DFT results

NaMg5As in P4/nmm by r²SCAN+rVV10 => highest plasma frequency of any direction 4.99 eV, difference between the highest and the lowest plasma frequency 3.27 eV
Y3MgRu2 in P4/mmm by r²SCAN+rVV10 => highest plasma frequency of any direction 4.44 eV, difference between the highest and the lowest plasma frequency 0.10 eV
Hf4Al3 in P6/mmm by r²SCAN+rVV10 => highest plasma frequency of any direction 4.76 eV, difference between the highest and the lowest plasma frequency 2.05 eV
Al8 Ca1 Cu4 in I4/mmm by r²SCAN+rVV10 => highest plasma frequency of any direction 4.53 eV, difference between the highest and the lowest plasma frequency 0.08 eV
Hg3 Li1 in P6₃/mmc by r²SCAN+rVV10 => highest plasma frequency of any direction 7.88 eV, difference between the highest and the lowest plasma frequency 1.61 eV
B2 C1 Lu1 in Pbam by r²SCAN+rVV10 => highest plasma frequency of any direction 4.99 eV, difference between the highest and the lowest plasma frequency 1.57 eV
As4 K1 Ni4 Sr1 in Cmmm by r²SCAN+rVV10 => highest plasma frequency of any direction 4.77 eV, difference between the highest and the lowest plasma frequency 2.43 eV
I3 Ir1 Y3 in P2₁/m by r²SCAN+rVV10 => highest plasma frequency of any direction 2.19 eV, ratio of the middle to the lowest plasma frequency 3.8
Hf₂InC MAX phase by r²SCAN+rVV10 => highest plasma frequency of any direction 4.96 eV, difference between the highest and the lowest plasma frequency 2.88 eV
Cu4 K1 S3 in P4/mmm by r²SCAN+rVV10 => highest plasma frequency of any direction 2.59 eV, difference between the highest and the lowest plasma frequency 1.36 eV
Ca1 Tl3 in Pm3̄m by r²SCAN+rVV10 => highest plasma frequency of any direction 7.53 eV, difference between the highest and the lowest plasma frequency 0.00 eV
CaIn5N2 in P-3m1 by r²SCAN+rVV10 => highest plasma frequency of any direction 5.35 eV, difference between the highest and the lowest plasma frequency 4.14 eV